Simulation summary

Compound	Space group	Case	Theory	Remark	Result
NiSnF$_6$	R$\bar{3}$, rhombohedral	In$_{Sn}$, 1 out of 4	PBEsol+SOC	-	total spin moment per cell 8.975 Bohr magnetons; max. atomic spin moment m$_s$ 1.828 Bohr magnetons; maximum on-site orbital magnetic moment (absolute value) 0.211 Bohr magnetons
Ga4Se3S	C2/m	sheet, 1 layer	HSE06+D3(BJ)	doubtful	E$_{vac}$ − E$_{VBM}$ 6.38 eV